Calculated properties

GLLB-SC predicts that YTaO4 (P-4m2) (at a pressure of 7.5 GPa) has an electron effective mass m* of 1.04 m0.

hybrid DFT (HSE06) gives Y6In2O (Fm-3m) an electronic density of states near the Fermi level (within about 0.2 eV) of 0.720 states/eV per atom.

r²SCAN+D3(BJ)-ATM gives C16H14IN3S2 (P1) (at a pressure of 4.5 GPa) an average volume per atom of 9.2 Å3/atom.

DFT-PBEsol gives GaIn3AlN5 (R3m) a second-order elastic constant C44 of 52.54 GPa, a νH of 0.314, a HV (empirical estimate) of 9.745 GPa, an isotropic aggregate VP of 6.185 km/s, a vt (polycrystal) of 3.218 km/s and a θD from the mean sound velocity of 448.9 K.

r²SCAN+SOC predicts that MgMo5S8 (F-43m) has a ΔHf of -0.76 eV/atom.

DFT (r2SCAN) predicts that ZrCo2Sb2 (P-3m1) (at 1.5 GPa) has an average volume per atom of 18.0 Å3/atom.

DFT (r2SCAN) gives GeZrTi2O8 (P422) an average volume per atom of 9.9 Å3/atom.

hybrid DFT (HSE06) predicts that Ag3P11 (Cm) (at a pressure of 4.5 GPa) has a computed Eg of 1.36 eV.